First-principles data

At the r2SCAN level, Zr3Ni2RhZn3 (P-62m) shows a ⟨q_Bader⟩(Zr) of 1.54 e, a ⟨q_Bader⟩(Ni) of -1.29 e, a ⟨q_Bader⟩(Rh) of -1.08 e and a ⟨q_Bader⟩(Zn) of -0.31 e.

According to r2SCAN, ScNiAu2 (I-4m2, #119) has a free-carrier plasma energy without interband screening of 4.43 eV, a minimum unscreened plasma energy over polarizations of 4.23 eV, a lowest volume plasmon energy E_p of 10.46 eV, a solar absorptance of an opaque sample of 46 %, a visible light transmittance of a 10 nm film of 18 % and a width of the photon-energy range with hyperbolic dispersion of 0.00 eV.